Calculated properties

| crystal | case | method | remark | adsorbate Al–C bond length [Å] | adsorbate C–H bond length [Å] |
|---|---|---|---|---|---|
| Al(CH3)2/Al-terminated RuAl(100) with an F precoverage of 13.0 nm⁻² | lateral cell area: 1.07 nm² | rev-vdW-DF2 | the surface itself rearranges | 1.94 | 1.10 |